Computed values

According to DFT-HSE06, SrPo [Fm-3m] has a HSE06 BTE lattice thermal conductivity κL in the best-conducting direction at 300 K of 5.59 W/(m·K) and an increase in lattice thermal conductivity on isotopic purification at 300 K (HSE06) of 0.1 %.
At the DFT-HSE06 level, tetragonal Ag2InGaS4 [I-4] shows a HSE06 BTE lattice thermal conductivity κL in the best-conducting direction at 300 K of 1.42 W/(m·K).